crystal, space group, case, functional, remark, result
Zn3Li, "P63/mmc, no. 194", "neutral missing lithium atom, 24-atom host supercell", DFT (r2SCAN), -, mean outward shift of the defect site's first shell of neighbours -0.043 Å; largest shift of a host atom 0.058 Å
Zn3Hg2MgO6, "C2, no. 5", "(100) surface plane, 10.1 Å thick", DFT (PBEsol), -, surface energy 0.6 J/m2
ordered Al0.5Ga0.5P, "P3m1, no. 156", "(11-20) surface plane, 7.8 Å thick", DFT (PBE), -, mean distance to the nearest neighbour 2.339 Å; distance between the film's outermost nuclei 6.190 Å; shortest distance between two atoms 2.314 Å
Sn6Ge8Si3C3, "Pm, no. 6", -, DFT (r2SCAN), doubtful: it includes the strain energy of another functional's geometry, energy of formation 0.4 eV/atom
CdNaSb, "Pnma, no. 62", "neutral missing sodium atom, 24-site supercell, all Δμ = 0 relative to the elemental phases", DFT (r2SCAN), -, defect formation energy 1.6 eV
PtZrS2Se2, "Pm, no. 6", "sheet, 1L nanosheet", DFT (LDA), doubtful, ionization energy 5.8 eV
InBNSb, "R3m, no. 160", -, DFT (PBE), -, density of states within about 0.2 eV of the Fermi level 0.126 states/eV per atom
Na3Cl2Br, "I4/mmm, no. 139", "neutral missing sodium atom (next to 4 Br and 2 Cl), 30-atom host supercell", DFT (PBEsol), -, net spin moment of the cell 1 μB; largest spin moment on one atom 0.144 μB
ordered Hf0.5Zr0.5SiO4, "I-4, no. 82", "gallium incorporated on the silicon sublattice (site 1 of 2), 1-in-4 replacement", DFT (PBEsol), -, calculated widest gap near the Fermi level 4.167 eV; calculated gap between filled and empty levels 0.000 eV
ordered CuIn0.25Ga0.75O2, "P2/m, no. 10", "tin incorporated on the gallium sublattice (site 1 of 3), 1-in-6 replacement", DFT (PBEsol), -, calculated widest gap near the Fermi level 0.251 eV; calculated gap between filled and empty levels 0.000 eV
GaTh2, "I4/mcm, no. 140", "(101) surface plane, 9.1 Å thick", DFT (r2SCAN), -, surface energy 1.3 J/m2
Sr4AlGa3Si4H4, P3m1, -, DFT (PBEsol), -, volume 18 Å³/atom
ordered Hf0.5Ti0.5Si, "Pmn21, no. 31", "(100) surface plane, 5.5 Å thick", DFT (PBEsol), -, surface energy 2.1 J/m2
Mg3SSeTe, P3m1, "(11-20) surface, 4.3 Å film", DFT (r2SCAN), doubtful: it includes the strain energy of another functional's geometry, surface energy 0.4 J/m2
R8 germanium, -, "neutral interstitial germanium, 32-site supercell, all Δμ = 0 relative to the elemental phases", DFT (PBE), doubtful: it includes the strain energy of another functional's geometry, defect formation energy 2.9 eV
ordered Ge0.5Si0.5O2, "Cc, no. 9", "(010) surface plane, 8.9 Å thick", DFT (PBE), -, mean distance to the nearest neighbour 1.659 Å; distance between the film's outermost nuclei 6.949 Å; shortest distance between two atoms 1.609 Å
TiHfZrPb3O9, "Pm, no. 6", -, MACE-MPA-0+D3(BJ) (machine-learned potential), -, energy of formation -2.6 eV/atom
indium sesquitelluride, "R-3m, no. 166", "sheet, thickness of 2 layers", PBE+D3(BJ), -, mean distance to the nearest neighbour 2.935 Å; height between the outermost atoms 16.27 Å; mean spacing of the layers 9.361 Å
Ta2InLiN4, "F222, no. 22", -, WC, -, density of states within about 0.4 eV of the Fermi level 0.272 states/eV per atom
TiSiO4, Cmmm, "(100) surface, 15.6 Å film", DFT (PBEsol), -, surface energy 0.9 J/m2
ordered Sn0.25Ge0.75, "R3m, no. 160", "(11-20) surface plane, H-capped slab of thickness 4.2 Å", r²SCAN+rVV10, -, calculated band gap 1.9 eV
AlGaMgO4, "Imma, no. 74", "neutral missing oxygen atom (next to 2 Al, 1 Ga and 1 Mg), 28-atom host supercell", LAK, -, calculated widest gap near the Fermi level 3.146 eV; calculated gap between filled and empty levels 3.146 eV
AlGa2As3, "Imm2, no. 44", "(010) surface plane, 12.2 Å thick", HSE06@PBE, -, calculated band gap 1.6 eV
SnHf3Si2Ge2O16, "Pmm2, no. 25", -, DFT (PBE), -, density 7.085 g/cm³; mean distance to the nearest neighbour 1.891 Å; lattice constant a 6.496 Å; lattice constant b 6.619 Å; lattice constant c 6.059 Å; mean distance from Sn to its 6 nearest neighbours 2.077 Å